{"formula": "gaseous AlCl3(PMe3)", "xc": "PBE0-D3(BJ)", "Al-Cl internuclear separation (center-ligand) [Å]": 2.121, "Al-P internuclear separation (center-ligand) [Å]": 2.398, "IAO charge on the central Al [e]": 0.81, "QTAIM atomic charge q(Al) at the central atom [e]": 2.40}
{"formula": "free-standing (010) slab of polar orthorhombic (Pca21) HfO2 with 2 cation layers", "case": "polar axis ∥ c, surface O-to-F exchange (2 F per O) at a coverage of 2 exchanged O per 26 Å² on each face", "xc": "one-shot HSE06 on r2SCAN+rVV10 orbitals and geometries", "remark": "not checked against measurements; the film left that phase as it relaxed, and what it became depends on the search", "surface excess energy per unit area, averaged over the top and bottom surfaces and referenced to the crystal and free HF and H2O at 0 K [J m-2]": -1.457, "energy with respect to the bulk monoclinic (P21/c) phase and isolated HF and H2O molecules at 0 K [meV per cation]": -1125.0, "ΔE per O → 2 F exchange vs. the bare slab (HF in, H2O out, negative if favorable) [eV]": -2.675}
{"formula": "MeOH adsorbed on α-cristobalite SiO2(101) with 4.9 F per nm²", "case": "not dissociated, surface concentration 0.61E14 cm-2", "xc": "rev-vdW-DF2//r2SCAN+rVV10", "remark": "not checked against measurements", "energy of adsorption, negative when adsorption is favorable [eV]": -0.35}
{"formula": "molybdenum", "sg": "Im-3m", "case": "relaxed [100] tensile loading at a fixed hydrostatic pressure of −2 GPa, stress and strain measured from equilibrium at that pressure", "xc": "r²SCAN", "ε_trans (⊥ load, ⊥ [010]) at ε_axial = +1% [%]": -0.2, "ε_trans (⊥ load, ⊥ [010]) at ε_axial = +2.5% [%]": -0.6, "ε_trans (⊥ load, ⊥ [010]) at ε_axial = +5% [%]": -1.1, "ε_trans (⊥ load, ⊥ [010]) at ε_axial = +7.5% [%]": -1.7, "ε_trans (⊥ load, ⊥ [010]) at ε_axial = +10% [%]": -2.4, "ε_trans (⊥ load, ⊥ [010]) at ε_axial = +12.5% [%]": -3.1}
{"formula": "AgTe3", "sg": "Im-3m", "case": "DFT-r2SCAN optimised crystal structure", "xc": "GGA-PBEsol", "remark": "without dispersion, so weakly bound layers or chains may lie too far apart; the lattice has imaginary phonons at 295 K in one or more functionals", "resistivity–mean free path product, constant-λ approximation [×10⁻¹⁶ Ω m²]": 11.6}
{"formula": "InAs (F-43m) with Si on 3.12% of the As sites (5.6×10²⁰ cm⁻³)", "case": "periodic array of neutral dopants, at the undoped r2SCAN+rVV10 lattice, no spin-orbit coupling", "xc": "LAK on r2SCAN geometries", "remark": "the same calculation in HSE06 missed its lab check", "increase in the optical gap ΔEg,opt (undoped host, rigid bands, equal hole density) [eV]": 0.353, "optical effective mass of the undoped host at the same hole concentration in the rigid-band approximation [m_0]": 0.490, "unscreened intraband plasma energy ħω_p of the dopant-free host with the Fermi level rigidly shifted to the same hole density [eV]": 1.25}
{"formula": "adlayer of RuCp on Al-terminated RuAl(100)", "case": "slab area 1.61 × 10⁻¹⁴ cm² per cell", "xc": "RPBE//rev-vdW-DF2", "remark": "not checked against measurements", "mean energy of formation per adsorbate from Ru(s), CH4(g) and H2(g) at 0.6 per nm² [eV]": 5.66, "mean energy of formation per adsorbate from Ru(s), CH4(g) and H2(g) at 1.2 per nm² [eV]": 5.65, "mean energy of formation per adsorbate from Ru(s), CH4(g) and H2(g) at 1.9 per nm² [eV]": 5.68, "mean energy of formation per adsorbate from Ru(s), CH4(g) and H2(g) at 2.5 per nm² [eV]": 5.79, "mean energy of formation per adsorbate from Ru(s), CH4(g) and H2(g) at 3.1 per nm² [eV]": 6.01, "mean energy of formation per adsorbate from Ru(s), CH4(g) and H2(g) at 3.7 per nm² [eV]": 6.29}
{"formula": "gallium arsenide", "case": "W at the Ga position, defect density 1e20 cm-3, +1 charge state, 2 unpaired spins, electron-phonon scattering not included", "xc": "r2SCAN + T-matrix and Boltzmann transport", "remark": "this method missed its lab check on dopants that give free carriers; the defect's scattering is probably a little low; leaves out scattering by the defect's spin or reorientation", "κL reduction at 300 K [%]": 39, "Δ(1/κ) at 300 K [m K/kW]": 15}
{"formula": "atomic Cl adsorbed on bare Ru(0001)", "case": "coverage 0.99 per nm²", "xc": "RPBE", "shortest bond length between an Cl atom of the adsorbate and an Ru atom of the surface [Å]": 2.51}
{"formula": "Au⁺ + H + 2e⁻ channel of gas-phase AuH electron ionization", "xc": "r2SCAN-D4//ωB97X-D3(BJ)", "remark": "not checked against measurements", "reaction threshold energy from thermochemistry at 0 K [eV]": 12.82}
{"formula": "NbN(110)/wz-AlN(0001)/NbN(110) stack in short circuit", "case": "monodomain film of 8 cation layers, rocksalt NbN electrodes strained to the film lattice, sharp interfaces, layer index increasing along P", "xc": "r2SCAN+rVV10", "remark": "not checked against measurements", "average cation Bader charge in cation layer 1 [e]": 2.39, "average cation Bader charge in cation layer 2 [e]": 2.40, "average cation Bader charge in cation layer 3 [e]": 2.40, "average cation Bader charge in cation layer 4 [e]": 2.40, "average cation Bader charge in cation layer 5 [e]": 2.40, "average cation Bader charge in cation layer 6 [e]": 2.40}
{"formula": "N occupying the oxygen site in amorphous 1:3:2 In-Ga-Zn oxide", "case": "at the oxygen site bound to gallium at 1.82 and 1.83 Å and to zinc at 1.99 Å before defect formation", "xc": "r²SCAN", "remark": "a learned potential made the glass; not checked against measurements, and a related check on crystals missed; a single hole may be bound too weakly; one site in one model", "defect correlation energy U_eff [eV]": 0.29}
{"formula": "the gas-phase dissociative electron attachment e⁻ + AlCl3(NCMe) → AlCl3⁻ + MeCN", "case": "NCMe: acetonitrile", "xc": "B2GP-PLYP-D3(BJ)//ωB97X-D3(BJ)", "remark": "not checked against measurements", "reaction threshold energy from thermochemistry at 0 K [eV]": -0.06}
{"formula": "the gas-phase protolysis SiH2I2 + HCl → SiHClI2 + H2", "xc": "transition-state theory with Eckart tunneling on r2SCAN-D4//ωB97X-D3(BJ)", "remark": "the same calculation in ωB97M-V missed its lab check on rates", "base-10 logarithm of the limiting high-pressure rate constant k∞ in cm³ molecule⁻¹ s⁻¹ at 100 °C": -31.9, "base-10 logarithm of the limiting high-pressure rate constant k∞ in cm³ molecule⁻¹ s⁻¹ at 200 °C": -27.8, "base-10 logarithm of the limiting high-pressure rate constant k∞ in cm³ molecule⁻¹ s⁻¹ at 300 °C": -25.2, "base-10 logarithm of the limiting high-pressure rate constant k∞ in cm³ molecule⁻¹ s⁻¹ at 400 °C": -23.2}
{"formula": "aluminum antimonide", "case": "Co interstitial", "xc": "r2SCAN+rVV10", "remark": "this charge state isn't settled", "distance between Co and its nearest neighbor Al in the 0 charge state [Å]": 2.59, "distance between Co and its nearest neighbor Al in the -2 charge state [Å]": 2.31}
{"formula": "P42/nmc-phase Hf0.5Zr0.5O2 whose cation sites are 3.12% Ca and whose O sites are 1.56% vacant, the vacancies compensating the dopant", "case": "polar-phase (001) in-plane lattice, ε∥ = -1%, this phase in its lowest-energy epitaxial orientation, single quasirandom Zr16Hf15CaO63 supercell", "xc": "r²SCAN", "remark": "not checked against measurements", "average ion-clamped dielectric constant ε∞": 4.85}
{"formula": "non-crystalline InGaZnO4", "case": "O atom (bonded to 4 In at 2.12 to 2.30 Å), quenched structure 8, no defects", "xc": "r2SCAN with semicore states", "remark": "such values missed their lab check; a learned potential made the glass", "¹⁷O quadrupole coupling constant (C_Q) [MHz]": -1.21}
{"formula": "niobium arsenide", "sg": "I41md", "case": "substrate-free layer, 1.13 nm thick, parallel to the (112) plane, asymmetric slab of 10 atomic layers, Nb-terminated top surface", "xc": "RPBE on rescaled r2SCAN geometries", "remark": "not checked against measurements", "formation energy per atom relative to the parent bulk crystal at 0 K [eV/atom]": 0.313, "energy relative to bulk, normalised to the nominal surface area (T = 0 K) [J m-2]": 1.58}
{"formula": "reaction Ni(iPr-dad)2(g) + Si2H6(g) → NiSi2(s) + 4 CH3C(CH2)NH2(g) + 2 C2H4(g) + H2(g)", "case": "iPr-dad: 1,4-diisopropyl-1,4-diazabutadiene", "xc": "RPBE//rev-vdW-DF2", "remark": "this method missed its lab check, putting depositions too far uphill", "reaction energy without zero-point or thermal corrections [eV]": -1.14, "free energy of reaction, ΔGr, at 200 °C and a partial pressure of 1 bar for each gas [eV]": -5.21, "free energy of reaction, ΔGr, at 300 °C and a partial pressure of 1 bar for each gas [eV]": -6.05, "free energy of reaction, ΔGr, at 400 °C and a partial pressure of 1 bar for each gas [eV]": -6.88}
{"formula": "dissociative attachment process e + LaBr2 → Br + LaBr⁻ in the gas phase", "xc": "PBE0-D3(BJ)//ωB97X-D3(BJ)", "remark": "not checked against measurements", "reaction threshold energy from thermochemistry at 0 K [eV]": 3.60}
{"formula": "amorphous In-Ga oxide (In:Ga = 1:1)", "case": "O atom (neighbours Ga at 1.84 Å (which has 4 O), In at 2.08 Å (6 O), In at 2.23 Å (7 O), In at 2.37 Å (6 O)), defect-free, quenched sample 4, 1 eV broadening, energy scale calibrated to ZnO's measured peak", "xc": "r2SCAN with half a core hole", "remark": "not checked against measurements; a learned potential made the glass", "O K-edge absorption cross section at the 1st of 2 peaks [Mb]": 0.85, "absolute height of the 2nd of 2 peaks in the oxygen K-edge absorption spectrum [Mb]": 1.08}
{"formula": "6-atom Ni nucleus on a substrate-free MoS2 monolayer with one S vacancy for every 16 top S sites", "case": "lowest-energy structure found, unreacted with the surface", "xc": "rev-vdW-DF2", "remark": "the same calculation in r2SCAN+rVV10 missed its lab check; each separated part has a vacancy of its own; rests on an intact structure that is metastable against reacting with the surface", "detachment energy of one atom to an isolated adatom [eV]": -0.48}
{"formula": "Re3As7", "sg": "Im-3m", "case": "DFT-r2SCAN optimised crystal structure", "xc": "GGA-PBEsol", "ballistic conductance per unit area across the (001) plane [×10¹⁵ S/m²]": 0.270, "ballistic conductance per unit area across the (110) plane [×10¹⁵ S/m²]": 0.271, "ballistic conductance per unit area across the (111) plane [×10¹⁵ S/m²]": 0.273}
{"formula": "8-formula-unit SrTiO3 perovskite supercell with 4 Y substituted for Sr and 4 Al for Ti", "case": "one special quasirandom structure, stress-free, space group P1", "xc": "r2SCAN+rVV10", "remark": "not checked against measurements", "fractional contribution of oxygen to the valence band edge": 0.94, "Ti contribution to the conduction band minimum": 0.89, "O contribution to the conduction band minimum": 0.09}